Computed values

At the vdW-DF-cx level, CoPdGe₂ in P2₁, monoclinic (-3% (001) biaxial strain, out-of-plane dimension fixed) shows an average DOS within approximately ±0.2 eV of the Fermi level of 0.510 states/eV per atom.
At the DFT (PBEsol) level, GaAlN₂ in P3m1, trigonal shows an ε(0) of 9.5.
According to PW91, BaAg₂As₂ in I4/mmm, tetragonal (20 GPa) has an average DOS within approximately ±0.2 eV of the Fermi level of 0.389 states/eV per atom.
At the DFT (PBE) level, Y₂O₃ (yttrium sesquioxide) in R-3c, rhombohedral (lattice fixed to that of In₂O₃) shows a calculated energy gap of 4.70 eV. In the lab, unstrained Y2O3 (Ia-3) shows a band gap of 5.6 eV (approximate).